Simulation summary

Crystal & Space group & Method & G [GPa] & Young's modulus E [GPa] \\
\hline
cobalt metagermanate (CoGeO3) & C2/c & DFT-r2SCAN & 57 & 150 \\
Na2ZnSnO4 & Pc & r2SCAN+rVV10 & 22 & 59 \\
AgSb4Se7 & P-3m1 & r2SCAN+rVV10 & 18 & 47 \\
Sc5W2C7 & C2/m & r2SCAN+rVV10 & 136 & 334 \\
ε-indium monoselenide & - & r2SCAN+rVV10 & 15 & 39 \\
Mn6GeSi & C2/m & DFT-r2SCAN & 60 & 137 \\
PbY2Te4 & P2/m & r2SCAN+rVV10 & 24 & 59 \\
Ca3Ga3Al & Imm2 & DFT-r2SCAN & 26 & 63 \\
C6H12O8·H2O & C2/c & r2SCAN+rVV10 & 9 & 24 \\
YFe4Ge2 & P42/mnm & DFT-r2SCAN & 31 & 87 \\
Pd6PbTe2 & I4mm & DFT-r2SCAN & 29 & 80 \\
Y3Pd2 & R-3 & r2SCAN+rVV10 & 10 & 27 \\
Au3Zn & Pm-3m & DFT-r2SCAN & 18 & 53 \\
Sc15CrC8 & P3m1 & DFT-r2SCAN & 33 & 87 \\
K2AuP & Cmcm & DFT-r2SCAN & 11 & 30 \\
HfReMn & Amm2 & DFT-r2SCAN & 89 & 228 \\